Simulation summary

crystal & space group & theory & result \\
\hline
K2Y2SnS6 & C2/m & r2SCAN+rVV10 & minimum tin–sulfur bond distance d_min 2.57 Å; minimum yttrium–sulfur bond distance d_min 2.74 Å; minimum potassium–sulfur bond distance d_min 3.17 Å \\
CaIr3Sn7 & R-3c & r²SCAN & L* 76; redness (a*) 1; CIELAB b* -1; chroma (C*_ab) 2 \\